Calculated properties

When gaseous SiH2BrI⁺ (doublet, cation of: bromoiodosilane) is calculated with ωB97X-D3(BJ), the H–Si–I valence angle is 111 °.